{"compound": "BPH6", "space_group": "R3, rhombohedral", "method": "HSE", "calculated band gap [eV]": 7.0}
{"compound": "PtSnO4", "space_group": "Pmn2_1, orthorhombic", "method": "HSE", "calculated band gap [eV]": 2.7}